Computed values

wurtzite GaN (P63mc), Ca on Ga's site next to Zn on Ga's site, charge -1, spin 1/2, about Cs symmetry, nucleus: N with 4 Ga at 1.93 to 1.96 Å, 2.9 Å from the atom with the most spin, mean of 2 alike
functional: DD-PBE0 on HSE06 geometries
¹⁴N isotropic hyperfine coupling constant: 3.11 MHz
¹⁴N dipolar HFCC A_dip (A∥ = A_iso + 2A_dip): 2.49 MHz
¹⁴N nuclear quadrupole coupling constant: 0.23 MHz
N↑ − N↓ in the atom's Voronoi cell: 0.043 electrons

the reaction MoF6* → MoF5* + F* on Mo(110) precovered with 10.7 F per nm², 1.12 nm² cell
functional: RPBE//rev-vdW-DF2
remark: this method puts whole depositions too far uphill; the layer rearranges into a higher form than its reference, and a lower one may exist; an adsorbed state may be short-lived; it may split as it lands; the layer has a lower arrangement that the search missed
reaction energy for separately adsorbed reactants and products: -0.47 eV

clean AlN(10-10) slab, C atom (bonded to O and W; C-O 1.21 Å, C-W 1.95 Å; one of 2 alike) of intact adsorbed W(CO)6, 1.08 nm⁻² coverage
functional: PBEsol ΔSCF on r2SCAN+rVV10 geometries
remark: its lab check passed, but had no case like this; at best metastable, as a reacted form is lower; a bond of the surface opens; less sure, as electrons probably drifted into a level that the hole pulls down
EB(C 1s) (adsorbate-free surface E_vac = 0, calibrated to one experimental line): 290.71 eV

heavily Si-doped InN (P6₃mc) at a doping level of 4.5×10²⁰ cm⁻³ (1.39% of In replaced), periodic dopants in the neutral charge state, lattice vectors of the r2SCAN-relaxed undoped host, spin-orbit effects omitted
functional: LAK on r2SCAN geometries
remark: the same calculation in HSE06 missed its lab check
Fermi level with the valence band maximum set to zero: 1.509 eV
upward shift of the absorption onset energy: 1.266 eV
electron conductivity effective mass: 0.327 m_0
bare plasma frequency ωp: 1.37 eV

hydroxylated α-Al2O3(0001), with 15.3 bridging OH per nm², band of the skeletal bend at C bonded to O and Ru (mixed with the skeletal bend at C bonded to three C and Ru; skeletal bend at Ru bonded to six C and O; the 3rd highest in wavenumber of 3 such; one mode per cell) at the reacting site after the step Ru(dmbd)(CO)3 → Ru(dmbd)(CO)2* + CO (dmbd = 2,3-dimethylbutadiene), 1.4 nm² cell
functional: r2SCAN+rVV10
remark: not checked against measurements; the product may have lower forms; less sure, as it couples to atoms that were held
out-of-plane IR intensity per cell: 0.0 km/mol

Si(100)-(2×1):Cl with one Cl on each dimer atom, etch step (*Si)2SiCl2 + Br(g) → (*Si)SiBrCl2 + *Si• (Br• breaking the Si-Si back bond; once the site has reacted with 1 Cl2), surface unit cell of 1.18 nm²
functional: transition-state theory on HSE06-D3(BJ)//r2SCAN+rVV10 with a CCSD(T) cluster correction
remark: this method missed its lab check on barriers; includes the strain of a crowded layer; semilocal DFT tends to lower or remove radicals' barriers; the path was followed in a higher electronic state; without the halogen atom's spin-orbit coupling
log10(rate/s⁻¹) per free site, from the gas at 1 Torr and 25 °C: 1.8
log10(rate/s⁻¹) per free site, from the gas at 1 Torr and 250 °C: 2.6
log10(rate/s⁻¹) per free site, from the gas at 1 Torr and 600 °C: 3.1

fluorinated monoclinic HfO₂(001) with 7.6 × 10¹⁴ bridging F atoms/cm², C atom (bonded to H, O and 2 C) of intact adsorbed iPrOH, 0.95 nm⁻² coverage
functional: PBEsol ΔSCF on r2SCAN+rVV10 geometries
remark: its lab check passed, but had no case like this; one of several forms of this termination; the surface is metastable, as it has a lower form
EB(C 1s) (adsorbate-free surface E_vac = 0, calibrated to one experimental line): 292.35 eV

short-circuited Ir(111)/Hf₀.₅Zr₀.₅O₂(111)/Ir(111) capacitor with the film in the ferroelectric Pca2_1 phase, 6 cation planes thick, ordered alloy, fcc Ir strained to fit the film, abrupt single-domain model, polarization counted from cubic fluorite, with 1/2 O added for each outermost cation at its top interface, polarized toward the top interface
functional: TASK on r2SCAN+rVV10 geometries
remark: the same calculation in HSE06 missed its lab check
electron barrier height for polarization directed away from the interface: 2.64 eV
electron barrier Φe at the interface with positive bound polarization charge: 3.14 eV
hole barrier Φh at the interface with negative bound polarization charge: 2.70 eV
hole Schottky barrier height with polarization pointing toward the interface: 2.20 eV

Si:In (Fd-3m, [In] = 3.9×10²⁰ cm⁻³, 0.781% of Si sites), periodic dopants in the neutral charge state, lattice vectors of the r2SCAN-relaxed undoped host, spin-orbit effects omitted
functional: r2SCAN
remark: the same calculation in HSE06 missed its lab check
theoretical shift in bandgap energy from the undoped to the doped crystal (host-like band edges): -0.118 eV

reaction Co(tmeda)Cl2* → Co(CH3N(CH3)CH2CHN(CH3)CH3)Cl2* + H* on Si-terminated CoSi2(111), tmeda: tetramethylethylenediamine
functional: harmonic transition-state theory on rev-vdW-DF2
remark: this method missed its lab check on barriers; a bond is so stretched that an adsorbate may be little more than its pieces; the barrier may be far too high, as the path may not begin at the reactant's lowest pose; only an estimate, as no saddle converged
log10 of the reverse reaction rate per site in s⁻¹ at unit coverages and 300 °C: 4.7

aqueous oxidation of the Si-P bond of SiH2(OH)-PH2 (a cluster model of phosphorus-doped silicon) by H2O2, 3 further explicit waters, etchant at 1 mol/L, a second alternative to the lowest path found, multistep oxidation
functional: LC-ωPBE-D3(BJ)/SMD//B3LYP-D4
remark: this method missed its lab check
Gibbs energy of activation at 25 °C taken as the largest increase from the reactants or any preceding minimum: 145.9 kJ mol⁻¹

aqueous Ge–N bond cleavage by HF and H₃O⁺ in the GeF₃-NH₂ cluster model of an oxidized germanium nitride surface, reactants plus 3 explicit H2O, preformed etchant complex conc. 1 M, associative mechanism
functional: ωB97M-V/C-PCM//B3LYP-D4
remark: this method missed its lab check
Gibbs energy of activation at 25 °C taken as the largest increase from the reactants or any preceding minimum: 108.3 kJ mol⁻¹
log₁₀(k_TST/s⁻¹) per bond (25 °C, [preassociated etchant] = 1 M): -6.2